The point defect Si_P in trigonal Al₂NP (P3m1, no. 156) (1 in 9) was studied in DFT (r2SCAN) (remark: doubtful: the moment doesn't fit the electron count, so bands are partly filled on this k-mesh), where its net spin moment of the cell equals 0.629 μB and its largest spin moment on one atom equals 0.100 μB. Within DFT (PBE), the neutral point defect Hᵢ in zinc aluminate spinel (Fd3̄m, no. 227) (28-atom cell) is found to have a net spin moment of the cell of 1 μB and a largest spin moment on one atom of 0.283 μB.